DFT results

We ran hybrid DFT (HSE06) on a defect pair of a gallium-on-silicon substitution and the lithium interstitial in α-quartz SiO$_2$ in P3$_2$21 (charge -1, spin 1/2, about C1 symmetry, nucleus: Ga with 4 O at 1.85 to 2.11 Å, part of the defect and with the most spin) (remark: this charge is never the stable one; the isotropic part lacks core polarization) and found that its gallium-69 hyperfine parameter along the principal axis of weakest coupling is 4131 MHz, its middle principal value of A(⁶⁹Ga) by magnitude is 4135 MHz and its largest-magnitude principal value of the ⁶⁹Ga hyperfine tensor is 4305 MHz. When a defect pair of an oxygen-on-nitrogen substitution and the gallium vacancy in hexagonal GaN (net spin 1 μB at charge -1 and 0 μB at charge -2) is calculated with hybrid DFT (HSE06), the total mass-weighted distortion ΔQ (-1/-2) is 1.70 amu^½ Å and the maximum displacement of any atom between the q = -1 and q = -2 geometries is 0.10 Å.